First-principles data

## C₆ON₄ (P2₁/c)
the study of doping limits (r2SCAN+rVV10, against HSE06's band edges) results
n-type doping limit below the conduction-band bottom: 2.41 eV

## SmNiIr (Imma)
r2SCAN results
bulk modulus: 165 GPa

## HgCd4S5 (R3m)
r2SCAN results
density: 5.28 g/cm³
energy above competing phases: 10 meV/atom
cohesive energy: 2.64 eV/atom
observed: HgCd4S5 (phase not stated): density = 5.492 g/cm³ (orthorhombic, calculated from X-ray cell)

## Mn₃NiY₄O₁₂ (P1̄)
r2SCAN+U results
density: 5.77 g/cm³
energy above competing phases: 8 meV/atom